DFT results

Ti5NiAs2 (I4/mcm) / DFT (PBE) / largest atomic spin magnetic moment 0.000 μ_B
GeSb2Se2Te2 (Imm2), at 1 gigapascals / DFT (PBEsol) / volume per atom 28 Å³/atom